Computed values

crystal	space group	theory	result
HfFe₃B₂	P6/mmm	r²SCAN	DOS at EF 0.46 per eV per atom
Ba4MnRuO8	Cmmm	r²SCAN+U	O 2p orbital occupancy per atom 5.2; barycentre of the filled part of the O 2p band referenced to the valence band edge Ev -2.81 eV